Simulation summary

hexagonal Be (beryllium) [P63/mmc] by r2SCAN (remark: without LO-TO splitting) → maximum zone-center phonon frequency (no LO-TO splitting) 710 cm-1
CaMn2O4 [Pbcm] by HSE06 → θD 609 K
MgCu2-type Pt2Tm by BEEF-vdW (remark: 4f moments left out) → magnetic moment 0.00 μB/atom
monoclinic MgGa2S4 (magnesium thiogallate) [C2/c] by revPBE → ε_inf 5.39